Calculated properties

* Pd-Ni-Co-In compound PdNi2CoIn2 (#65): MS0 magnetic moment 0.49 Bohr magnetons per atom
* NpNi2Ge2 (P4/mmm), +1% uniaxial strain along [001]: r2SCAN magnetic moment 0.03 Bohr magnetons per atom
* rutile O2V (#136): LDA+U magnetic moment 0.33 Bohr magnetons per atom
* Co-Cu compound CoCu3 (#129): HSE06 magnetic moment 0.47 Bohr magnetons per atom